DFT results

formula, symmetry, theory, result
CaAu₂Ge₂, "I4/mmm, No. 139", DFT (r2SCAN), absolute value of the nuclear quadrupole coupling constant of germanium 8.95 MHz; highest Ge NQR frequency 1.49 MHz
C₂₀H₁₇NO, "P-1, No. 2", r2SCAN+rVV10, absolute value of the nuclear quadrupole coupling constant of nitrogen 4.45 MHz; highest N NQR frequency 3.57 MHz
Ba2InSn6, P-3m1, DFT (r2SCAN), absolute value of the nuclear quadrupole coupling constant of indium 74.4 MHz; highest In NQR frequency 12.4 MHz; principal component of the electric field gradient at the tin site 10.1 ×10²¹ V/m²; electric field gradient asymmetry η at the tin nucleus 0.50
V(OH)Cl, "R3m, No. 160", r2SCAN+U+rVV10, absolute value of the nuclear quadrupole coupling constant of oxygen 6.62 MHz; highest O NQR frequency 1.99 MHz; principal component of the electric field gradient at the hydrogen site 4.27 ×10²¹ V/m²; electric field gradient asymmetry η at the hydrogen nucleus 0.00; absolute value of the nuclear quadrupole coupling constant of hydrogen 0.295 MHz; highest H NQR frequency 0.221 MHz
CaTa₂O₆, "P4₂/mnm, No. 136", DFT (r2SCAN), absolute value of the nuclear quadrupole coupling constant of tantalum 407 MHz; highest Ta NQR frequency 79.0 MHz
C₁₈H₁₄FNO₃S, "P-1, No. 2", r2SCAN+rVV10, absolute value of the nuclear quadrupole coupling constant of sulfur 5.87 MHz; highest S NQR frequency 3.02 MHz; principal component of the electric field gradient at the fluorine site 27.4 ×10²¹ V/m²; electric field gradient asymmetry η at the fluorine nucleus 0.18
Ca3Co4Sn4, I-43m, DFT (r2SCAN), absolute value of the nuclear quadrupole coupling constant of cobalt 7.09 MHz; highest Co NQR frequency 1.52 MHz; principal component of the electric field gradient at the tin site -20.2 ×10²¹ V/m²; electric field gradient asymmetry η at the tin nucleus 0.00
rhombohedral BiI₃, "R-3, No. 148", r2SCAN+rVV10, absolute value of the nuclear quadrupole coupling constant of iodine 686 MHz; highest I NQR frequency 206 MHz
C₁₄H₂₆CuO₂₀S₂, "P-1, No. 2", r2SCAN+rVV10, absolute value of the nuclear quadrupole coupling constant of sulfur 4.35 MHz; highest S NQR frequency 2.18 MHz
CsZn₄P₃, "P4/mmm, No. 123", DFT (r2SCAN), absolute value of the nuclear quadrupole coupling constant of zinc 16.8 MHz; highest Zn NQR frequency 4.82 MHz
Ti2TaCo, P4/mmm, DFT (r2SCAN), absolute value of the nuclear quadrupole coupling constant of tantalum 74.1 MHz; highest Ta NQR frequency 15.9 MHz; principal component of the electric field gradient at the cobalt site -0.80 ×10²¹ V/m²; electric field gradient asymmetry η at the cobalt nucleus 0.00; absolute value of the nuclear quadrupole coupling constant of cobalt 8.12 MHz; highest Co NQR frequency 1.74 MHz
Mg₂Ag₃Ga₂, "C2/m, No. 12", DFT (r2SCAN), absolute value of the nuclear quadrupole coupling constant of gallium 6.14 MHz; highest Ga NQR frequency 3.51 MHz
RbK₂LaF₆, "R3, No. 146", DFT (r2SCAN), absolute value of the nuclear quadrupole coupling constant of lanthanum 25.1 MHz; highest La NQR frequency 5.38 MHz
SrCa₂Rh₆P₆, "Immm, No. 71", DFT (r2SCAN), absolute value of the nuclear quadrupole coupling constant of calcium 0.712 MHz; highest Ca NQR frequency 0.144 MHz
Ca3Ni6Cu2Al, R-3m, DFT (r2SCAN), absolute value of the nuclear quadrupole coupling constant of copper 28.8 MHz; highest Cu NQR frequency 14.4 MHz; principal component of the electric field gradient at the aluminum site -2.49 ×10²¹ V/m²; electric field gradient asymmetry η at the aluminum nucleus 0.00; absolute value of the nuclear quadrupole coupling constant of aluminum 8.82 MHz; highest Al NQR frequency 2.65 MHz
Rb₂CuAuBr₂Cl₄, "I4/mmm, No. 139", r2SCAN+rVV10, absolute value of the nuclear quadrupole coupling constant of copper 21.2 MHz; highest Cu NQR frequency 10.6 MHz; principal component of the electric field gradient at the bromine site 28.1 ×10²¹ V/m²; electric field gradient asymmetry η at the bromine nucleus 0.00; absolute value of the nuclear quadrupole coupling constant of bromine 210 MHz; highest Br NQR frequency 105 MHz
CaMnAl₁₁, "C2/m, No. 12", DFT (r2SCAN), absolute value of the nuclear quadrupole coupling constant of manganese 11.2 MHz; highest Mn NQR frequency 3.34 MHz
Mg₂TiIr₅B₂, "P4/mbm, No. 127", DFT (r2SCAN), absolute value of the nuclear quadrupole coupling constant of titanium 13.4 MHz; highest Ti NQR frequency 2.87 MHz; principal component of the electric field gradient at the boron site 0.21 ×10²¹ V/m²; electric field gradient asymmetry η at the boron nucleus 0.69; absolute value of the nuclear quadrupole coupling constant of boron 0.209 MHz; highest B NQR frequency 0.112 MHz
Ti₆O, "P-31c, No. 163", DFT (r2SCAN), absolute value of the nuclear quadrupole coupling constant of oxygen 0.109 MHz; highest O NQR frequency 0.033 MHz
LaCoBN, "P4/nmm, No. 129", DFT (r2SCAN), absolute value of the nuclear quadrupole coupling constant of cobalt 45.7 MHz; highest Co NQR frequency 9.80 MHz; principal component of the electric field gradient at the boron site -1.12 ×10²¹ V/m²; electric field gradient asymmetry η at the boron nucleus 0.00; absolute value of the nuclear quadrupole coupling constant of boron 1.10 MHz; highest B NQR frequency 0.550 MHz
LiScPd2, P4/mmm, DFT (r2SCAN), absolute value of the nuclear quadrupole coupling constant of scandium 11.9 MHz; highest Sc NQR frequency 2.56 MHz; principal component of the electric field gradient at the palladium site -6.01 ×10²¹ V/m²; electric field gradient asymmetry η at the palladium nucleus 0.00; absolute value of the nuclear quadrupole coupling constant of palladium 96.0 MHz; highest Pd NQR frequency 28.8 MHz
Nb₂PdAu, "P4/mmm, No. 123", DFT (r2SCAN), absolute value of the nuclear quadrupole coupling constant of palladium 63.4 MHz; highest Pd NQR frequency 19.0 MHz
SrAlSn₃, "I4mm, No. 107", DFT (r2SCAN), absolute value of the nuclear quadrupole coupling constant of aluminum 2.92 MHz; highest Al NQR frequency 0.876 MHz
V₂W₃Mo₂, "C2/m, No. 12", DFT (r2SCAN), absolute value of the nuclear quadrupole coupling constant of molybdenum 0.345 MHz; highest Mo NQR frequency 0.092 MHz